First-principles data

* cubic RbK2P(110) slab (Fm-3m), slab thickness = 14.0 Å: r²SCAN ionization potential 2.49 eV